Calculated properties

Crystal, Symmetry, Method, Remark, Highest Γ-point phonon frequency [cm⁻¹]
tetragonal KNaZn₂P₂, P4mm, r2SCAN, without LO-TO splitting, 294